Simulation summary

Within rev-vdW-DF2, MoO(NH2)(OH)_ads → MoO(NH2)_ads + OH_ads on Mo2N(001) (β phase, Mo/N surface termination) (remark: this method puts whole depositions too far uphill) is found to have a reaction energy relative to isolated adsorbed species, without coadsorbate interactions of 0.05 eV.